DFT results

* Zr₂Ni₆Ga [No. 164]: r2SCAN volume 13 Å³ per atom
* LaAu₁₁Zn [No. 12]: r2SCAN states at Fermi level with spin-orbit coupling 0.28 per eV per atom
* Na₆Mn₃Cl₁₄ [No. 143]: r2SCAN+U+rVV10 hole mass (in the ab plane) 49 m_e, hole mass (along c) 6.4 m_e
* Pd₂CuAu [No. 166]: r2SCAN permittivity at 633 nm (ε1) -11, permittivity at 633 nm (ε2) 19
* Co₂PdGa₃ [No. 123]: r2SCAN absorption of a small sphere in water (400 to 700 nm) 18 μm²/μm³, absorption of a small sphere in water (700 to 1350 nm) 10 μm²/μm³
* NiIr₃ [No. 123]: r2SCAN mean Bader basin volume (Ni) 9.6 Å³, mean Bader basin volume (Ir) 14.5 Å³
* C₂₆H₃₂Cl₂N₄NiO₂ [No. 2]: r2SCAN+rVV10 site moments (Ni) 1.61 μB, site moments (Cl) 0.05 μB
* Au [No. 166]: r2SCAN electrons per atom (filled shells, Au 5d) 9.8, band centre from the Fermi level (filled shells, Au 5d) -4.24 eV
* Sr₂CaAgN [No. 123]: r2SCAN+rVV10 nearest neighbours (Ca–N) 2.40 Å, nearest neighbours (Sr–N) 2.61 Å, nearest neighbours (Sr–Ag) 3.55 Å
* ScHf₂NbN₄ [No. 10]: r2SCAN quadrupole coupling size (Nb) 11.5 MHz, highest NQR line (Nb) 1.81 MHz
* LaZrCu₂ [No. 123]: r2SCAN colour CIELAB (L*) 76, colour CIELAB (a*) 0.00, colour CIELAB (b*) 7, colour CIELAB (C*) 7
* ErCoSi2 [Cmcm]: r2SCAN interband ε2 (0.5 eV) 43, interband ε2 (0.75 eV) 33, interband ε2 (1 eV) 21, interband ε2 (1.25 eV) 16, interband ε2 (1.5 eV) 15, interband ε2 (2 eV) 10
* Ba₂Cu₂AlF₁₁ [No. 145]: r2SCAN shifted to the HSE06 gap onset of direct absorption at 1 per μm 5.73 eV, calculated onset above band gap 0.54 eV, onset of direct absorption at 10 per μm 7.98 eV, direct absorption at 589 nm 0.00 per μm, efficiency of an ideal solar cell 0.5 μm thick by direct absorption 0.0 %
* La₆Mg₂₃Ir [No. 225]: r2SCAN permittivity at 633 nm (ε1) -16, permittivity at 633 nm (ε2) 20
* Ta₂PdSe₂S₄ [No. 12]: r2SCAN+rVV10 elastic constant (C44) 17.3 GPa, elastic constant (C55) 18.8 GPa, elastic constant (C66) 12.1 GPa, elastic constant (C15) 2.9 GPa, elastic constant (C25) 4.1 GPa, elastic constant (C35) 22.3 GPa
* NbW4Mo5 [P4/mmm]: r2SCAN width of hyperbolic range 0.00 eV, mean interband ε2 from 800 to 2500 nm 35
* Ba₆Au₂Al [No. 71]: r2SCAN mean Bader charge (Ba) 0.88 e, mean Bader charge (Au) -1.51 e, mean Bader charge (Al) -1.98 e
* CeRhIn [No. 189]: r2SCAN plasma frequency 2.48 eV, rms Fermi velocity 1.86 ×10⁵ m/s, resistivity times mean free path 21.0 ×10⁻¹⁶ Ω m², lowest plasma frequency 2.21 eV, highest plasma frequency 2.96 eV, resistivity times mean free path along best axis 14.9 ×10⁻¹⁶ Ω m²
* LaAuGaAl₂ [No. 44]: r2SCAN interband ε2 (0.5 eV) 25, interband ε2 (0.75 eV) 45, interband ε2 (1 eV) 38, interband ε2 (1.25 eV) 33, interband ε2 (1.5 eV) 32, interband ε2 (2 eV) 24
* Ni2O(SO4) [I41/amd]: r2SCAN+U gap slope with pressure -1.2 meV/GPa, calculated gap slope with log volume 0.17 eV, calculated least direct gap slope with log volume 0.17 eV, log moment slope with log volume 0.05, hydrostatic bulk modulus 142 GPa
* TlVBr₂F [No. 123]: HSE06 sizes of the largest moments within atomic spheres (V) 2.20 μB
* HfAu₅ [No. 12]: r2SCAN shear modulus 31.1 GPa, Young's modulus 87.3 GPa, Poisson ratio 0.40, density 17.8 g/cm³, hydrostatic bulk modulus 145 GPa, universal anisotropy index 2.2
* CdMoTeO₆ [No. 113]: r2SCAN+rVV10 electron mass (in the ab plane) 1.1 m_e, electron mass (along c) 16 m_e
* SrCu₂Zn₅ [No. 71]: r2SCAN formation energy -0.1 eV per atom